DFT results

formula & space group & theory & result \\
\hline
cubic RuCrNbTa & F-43m, cubic & r2SCAN & nearest neighbours (Nb–Cr) 2.70 Å; nearest neighbours (Nb–Ru) 2.70 Å; nearest neighbours (Ta–Cr) 2.70 Å \\
rhombohedral Nb₄InTe₄Se₄ & R3m, rhombohedral & r2SCAN+rVV10 & nearest neighbours (Nb–Se) 2.54 Å; nearest neighbours (In–Te) 2.68 Å \\
orthorhombic NpNiLa₂S₅ & Cmc2₁, orthorhombic & r2SCAN & nearest neighbours (Ni–S) 2.25 Å; nearest neighbours (Np–S) 2.74 Å; nearest neighbours (La–S) 2.92 Å \\
TiN & P63/mmc & r2SCAN & nearest neighbours (Ti–N) 2.02 Å \\
rhombohedral InLiCs₂Br₆ & R-3m, rhombohedral & r2SCAN+rVV10 & nearest neighbours (In–Br) 2.68 Å; nearest neighbours (Li–Br) 2.72 Å; nearest neighbours (Cs–Br) 3.81 Å \\
triclinic Au₇Pd₄Mn & P-1, triclinic & r2SCAN & nearest neighbours (Au–Au) 2.79 Å; nearest neighbours (Mn–Pd) 2.79 Å; nearest neighbours (Pd–Au) 2.81 Å \\
TlAlPo2 & I4/mcm & r2SCAN+rVV10 & nearest neighbours (Al–Po) 2.75 Å; nearest neighbours (Tl–Tl) 3.48 Å \\
Sc3Pt4In4 & Immm & r2SCAN & nearest neighbours (Pt–In) 2.74 Å; nearest neighbours (Sc–Pt) 2.83 Å \\